First-principles data

Compound & Symmetry & System & Theory & Remark & Result \\
\hline
polar o-ZrO₂ with 3.12% of the cations replaced by Ca and 1.56% of the O sites left vacant as compensation & - & uniform switching through the tetragonal structure, (001) film, ε_biax = 0%, one quasirandom Zr₃₁CaO₆₃ cell & HSE06 on r2SCAN+rVV10 geometries & - & calculated energy gap (at the transition state) 5.40 eV \\
180-degree domain wall lying in (010) in ferroelectric Pca21 Hf₀.₅₀₀Zr₀.₅₀₀O₂ & - & same tetragonal pattern on both sides, polar layers in registry, one random alloy configuration, 216-site supercell & r2SCAN+rVV10 & - & mean bond distance around Hf atoms in the domain interior 2.145 angstrom; mean bond distance around Zr atoms in the domain interior 2.158 angstrom; mean Hf bond length at the domain wall 2.162 angstrom; mean Zr bond length at the domain wall 2.177 angstrom \\
Hf₀.₅Zr₀.₅O₂:Si (Pca2₁, Si on 6.25% of cation sites) & - & stress-free cell, one SQS of composition Hf₁₅Zr₁₅Si₂O₆₄, uniform +P to -P reversal, polar ↔ spacer layers & HSE06 on r2SCAN+rVV10 geometries & not checked against measurements; may be too low, as this method's own top may lie elsewhere; another path to the same state is lower & ferroelectric switching barrier 12.2 meV per formula unit \\
amorphous Ga2O3 & - & O atom (bonded to 3 Ga; 3.08 Å from the defect) (the highest in coupling of 3 such) at an O vacancy (charge 0; the missing O was bonded to 3 Ga; nearest metals Ga at 1.3 Å, Ga at 1.8 Å, Ga at 1.9 Å, Ga at 3.2 Å and Ga at 3.4 Å) & HSE06 on r2SCAN geometries & such values missed their lab check; a learned potential made the glass; includes a lasting rearrangement of the glass & ¹⁷O C_Q 6.71 MHz \\
gaseous TaF2Cl3⁻ & - & doublet, anion of: trichlorodifluorotantalum & ωB97X-D3(BJ) & - & energy of zero-point vibrations 0.202 eV; lowest harmonic wavenumber ν̃_min 84 cm^-1; highest vibrational frequency in the harmonic approximation 641 cm^-1 \\
zinc-blende GaAs & F-43m & interstitial F, charge -1, no free-carrier scattering & HSE06 (partly with r2SCAN force constants) + T-matrix and Boltzmann transport & the same calculation in r2SCAN missed its lab check on dopants that give free carriers; the defect's scattering is probably a little low & lattice contribution to the thermal conductivity at 300 K with 1 × 10¹⁷ defects per cm³ 46.1 W/m·K; kL (300 K, defect conc. 1e18 cm⁻³) 45.2 W/m·K; 300 K lattice thermal conductivity at a defect density of 1E19 cm-3 40.6 W/m·K; 300 K lattice thermal conductivity at a defect density of 1E20 cm-3 25.9 W/m·K; phononic thermal conductivity at 300 K with 1 × 10²¹ defects per cubic centimetre 10.0 W/m·K \\
gas-phase dissociative electron attachment e⁻ + CF3C≡CH → CF2CCH⁻ + F & - & parent molecule: 3,3,3-trifluoropropyne & ωB97M-V//ωB97X-D3(BJ) & not checked against measurements & thermochemical threshold at 0 K 3.79 eV \\
intermediate in the aqueous cleavage of the Si-N bond of Si(OH)3-NHSi(OH)3 (a cluster model of silicon nitride) by HF & - & 3 further explicit waters, etchant at 1 mol/L, associative path; at this point: adduct & B3LYP-D4/C-PCM & - & distance between the central Si and the leaving N 1.978 angstrom; d(Si–F) of the new bond 1.702 angstrom; angle between the newly bound group and the leaving group at the reaction center 180 deg \\
gas-phase EI fragmentation pathway ZrCl₄(NH₃) + e⁻ → [ZrCl₄]⁺ + NH₃ + 2e⁻ & - & - & B2GP-PLYP-D3(BJ)//ωB97X-D3(BJ) & not checked against measurements & thermochemical threshold at 0 K 12.26 eV \\
amorphous In-Ga-Zn oxide (In:Ga:Zn = 5:1:3) & - & In atom (bonded to 5 O; 3.86 Å from the defect) at an O vacancy holding one H (charge +1; as H on metal; the missing O was bonded to 3 In and 1 Zn; nearest metals Zn at 1.8 Å, In at 2.2 Å, In at 2.3 Å, In at 2.5 Å and In at 3.6 Å) & LAK on r2SCAN geometries & such values missed their lab check, which had only other elements; a learned potential made the glass & C_Q (e²qQ/h) of ¹¹⁵In 184 MHz \\
SiH₂Cl₂ adsorbed on Si-terminated MnP-type RhSi(011) (axes b < a < c) & - & - & rev-vdW-DF2 & this method missed its lab check; some starts fell apart, so it may be short-lived & adsorption energy, with more negative values meaning stronger binding -0.47 eV; E_f [HCl(g)/SiH₄(g)/H₂(g) reference] -2.06 eV \\
trifluoroacetylacetone (enol) adsorbed on Si0.5Ge0.5(100)-(2×1), with one H on each dimer atom & - & 0.82 intact molecules per nm² & r2SCAN+rVV10 & one random arrangement of the alloy; at best metastable, as a reacted form is lower in r2SCAN+rVV10 & sum of the net atomic Bader charges over the adsorbate -0.06 e; ΔE_vac on adsorption -0.47 eV \\
alpha-quartz SiO₂ & P3₂21, no. 154 & Zr substitutional on Si adjacent to a P substitutional on Si (Zr_Si–P_Si), charge +1, atom: P with 4 O at 1.51 to 1.54 Å, part of the defect & r2SCAN & - & net Bader charge on P in the ground state 3.81 e \\
the gas-phase reaction Mo(O)HBr2 → MoOBr + HBr & - & - & ωB97M-V//PBE0-D3(BJ) & not checked against measurements & reaction enthalpy change, ΔH_rxn (298 K) 245.8 kJ mol⁻¹; Gibbs free energy of reaction at 298 K and 1 bar 202 kJ mol⁻¹; Gibbs free energy of reaction at 500 K and 1 bar 171 kJ mol⁻¹; Gibbs free energy of reaction at 700 K and 1 bar 141 kJ mol⁻¹ \\
free-standing (112) slab of tetragonal (P42/nmc) HfO₂ with 8 cation layers & - & indexed in a 3.6 × 3.6 × 5.2 Å basis, double-sided H₂O adsorption, 2 per side per 36 Å² cell & r2SCAN+rVV10 & not checked against measurements; it may have no barrier to the lower form; only metastable & surface stress along the 5.04 Å cell edge (tensile positive) -1.88 N/m; surface stress component perpendicular to the 5.04 Å axis (positive in tension) 6.74 N/m; absolute in-plane shear surface stress parallel to the 5.04 Å cell edge 0.52 N/m \\
CH₂CC_ads on rhodium (211) & - & - & rev-vdW-DF2 & this method missed its lab check & formation energy referenced to gas-phase CH₄ and H₂ 2.50 eV \\